| Formula | Symmetry | System | experiment | Functional | Ionization potential [eV] |
|---|---|---|---|---|---|
| (001)-oriented Pb2SO4F2 surface | No. 15 | 8.2 Å thick | - | DFT-LDA | 6.10 |
| (001)-oriented MgBaO2 surface | No. 62 | 18.0 Å thick | - | r2SCAN meta-GGA | 4.88 |
| (11-20)-oriented wurtzite AlAs surface | - | 14.0 Å thick | AlAs (F-43m): ionisation energy = 6 eV | r2SCAN meta-GGA | 5.63 |
| (311)-oriented fluorite CaF2 surface | - | 9.8 Å thick | CaF2 (Fm-3m): ionisation energy = 11.96 eV (printed as work function, Fermi energy plus half the gap) | HSEsol | 8.96 |